monoclinic ZnN4H8Te in P21, monoclinic was studied in HSE06, where its theoretical Eg equals 4.1 eV.

Within r²SCAN+U, tetragonal Cu3K4Cl10 in I4/mmm, tetragonal is found to have a theoretical Eg of 0.0 eV.